orthorhombic CeIn₄Pd (Cmcm, no. 63); HSE06; density of states within about 0.4 eV of the Fermi level 0.283 states/eV per atom; largest spin moment on one atom 0.997 μB
rhombohedral IrLiO₆Sr₃ (R-3c, no. 167); LDA; density of states within about 0.4 eV of the Fermi level 0.446 states/eV per atom; spin polarisation near the Fermi level -32.22 %; largest spin moment on one atom 0.994 μB
hexagonal GaMgSc (P-62m, no. 189); r²SCAN; formation energy -0.5 eV per atom
monoclinic Mo₂S₃Se₃Ti (Cm, no. 8); r²SCAN+D3(BJ); lattice constant a 12.70 Å; lattice constant b 3.280 Å; lattice constant c 9.841 Å; density 5.414 g/cm³; mean distance to the nearest neighbour 2.448 Å; β of the conventional cell 121.0 °